DFT results

Formula & System & Theory & Al 2p3/2 binding energy shift relative to the substrate peak [eV] & ΔBE_initial(Al 2p3/2) vs. substrate peak [eV] & Relaxation contribution to the Al 2p3/2 chemical shift with respect to the substrate peak [eV] \\
\hline
hydroxylated α-Al2O3(0001) (15.3 bridging OH/nm²) & surface Al atom (bonded to 6 O; 1.2 Å below the surface's top heavy atom; one of 7 alike) & r2SCAN ΔSCF on r2SCAN+rVV10 geometries & 0.28 & 0.07 & 0.21 \\